First-principles data

Cd incorporated on the Al sublattice (Cd_Al) (site 4 of 4) in ordered Ga0.125Al0.875As (space group Amm2, orthorhombic) (1 in 21) was studied in r2SCAN, where its a equals 4.018 Å, its b equals 16.05 Å, its cell parameter along the c axis equals 11.44 Å, its average of the 4 shortest interatomic distances from the doping site equals 2.607 Å and its lattice volume change on a per-atom basis equals 0.804 %.

The (11-20) surface of C1 Ge1 V2 (space group R3m, rhombohedral) (4.4 Å film) was studied in r2SCAN, where its workfunction equals 4.13 eV.

Within SevenNet-0 (machine-learned potential), Si incorporated on the Al sublattice (Si_Al) (site 2 of 4) in Al8 Mo3 (space group C2/m, monoclinic) (1 in 24) is found to have a substitution energy E_sub of -0.18 eV.

Within HSE12s, the (11-20) surface of C4 Hf2 Si1 Zr1 (space group P3m1, trigonal) (5.2 Å film) is found to have a computed minimum direct band gap of 1.142 eV.

Ge1 Ru1 Sm1 (space group P4/nmm, tetragonal) was studied in HSE03, where its net magnetic moment μ equals 2.00 Bohr magnetons per atom.

As1 B2 Nb4 Sn1 (space group P-6m2, hexagonal) was studied in MACE-MPA-0 (machine-learned potential), where its atomic volume equals 15.6 Å^3/atom.

Cr incorporated on the Mg sublattice (Cr_Mg) in Mg3 N2 (space group Ia-3, cubic) (1 in 24) was studied in HSE06, where its computed largest energy gap near the Fermi level equals 1.379 eV, its computed HOMO-LUMO gap equals 1.379 eV, its M_tot per cell equals 4 Bohr magnetons and its max. atomic spin moment m_s equals 3.059 Bohr magnetons. Experiment gives undoped Mg3 N2 (anti-bixbyite, Ia-3) a band gap of 2.8 eV.

Ag12 Au2 In5 (space group C2/m, monoclinic) was studied in PBEsol, where its heat of formation equals -0.02 eV atom⁻¹.

Within rVV10, Al2 Mg2 S2 Se3 (space group P-3m1, trigonal) is found to have a bulk elastic modulus of 41 GPa.

Within HISS, a neutral Ag vacancy in Ba2AgZn4Ge3 (space group P-4m2) (40-atom cell) is found to have a DOS near E_F (about ±0.4 eV) of 0.214 states/eV per atom.

The (100) surface of Mo1 Ru1 V1 (space group P4/nmm, tetragonal) (4.5 Å film) was studied in r2SCAN+D3(BJ) (remark: doubtful), where its computed band-gap energy equals 0.00 eV.

Within PBEsol+SOC, C incorporated on the O sublattice (C_O) (site 3 of 8) in O2 Si1 (space group P1, triclinic) (1 in 32) is found to have a M_tot per cell of 2.002 Bohr magnetons, a max. atomic spin moment m_s of 0.834 Bohr magnetons and a largest orbital moment magnitude on any atom of 0.000 Bohr magnetons.

Within r2SCAN, Cr incorporated on the vanadium sublattice (Cr_V) in O5 V1 Y2 (space group C2/c, monoclinic) (1 in 4) is found to have a computed HOMO-LUMO gap of 0.690 eV.

Within MACE-MPA-0 (machine-learned potential), orthorhombic Bi2SiO5 (space group Cmc21, orthorhombic) is found to have an atomic volume of 14.6 Å^3/atom.

Within PBEsol, a neutral C monovacancy (V_C) in C1 Ga1 Ti3 (space group Cmmm, orthorhombic) (30-atom cell) is found to have a DOS near E_F (about ±0.4 eV) of 0.807 states/eV per atom.

Within PBEsol, the (010) surface of Ca1 Hg1 P2 Sr1 (space group Cmc21, orthorhombic) (8.3 Å film) is found to have an ionization potential (IP) of 2.62 eV.